{"compound": "tetragonal La3 N6 W2", "space_group": "I4/mmm, #139", "method": "DFT (r2SCAN)", "total magnetic moment per atom [Bohr magnetons per atom]": 0.00}